Calculated properties

Pb<sub>4</sub>SSeSn<sub>2</sub>Te<sub>4</sub> (Cm) | PBEsol | calculated density 7.690 g/cm3 | average nearest-neighbor distance ⟨d<sub>NN</sub>⟩ 3.064 Å | cell length a 22.91 Å | lattice constant b 4.415 Å | lattice parameter c 7.643 Å | lattice angle β of the conventional cell 109.5 deg
Ga<sub>2</sub>Li<sub>2</sub>S<sub>3</sub>Se (C2) | r²SCAN | calculated density 3.283 g/cm3 | average nearest-neighbor distance ⟨d<sub>NN</sub>⟩ 2.335 Å | cell length a 11.80 Å | lattice constant b 5.618 Å | lattice parameter c 5.685 Å | lattice angle β of the conventional cell 118.1 deg